Simulation summary

Crystal	Space group	Theory	Remark	Magnetization M [Bohr magnetons per atom]
Y3GaS2	C2/m	HSE06	-	0.00
Fe2IrSi	F-43m, cubic	r2SCAN	-	1.29
CdIn2GeN4	Pmn21, orthorhombic	r2SCAN	-	0.00
NdCuTe2	P21/c, monoclinic	r2SCAN	4f moments left out	0.00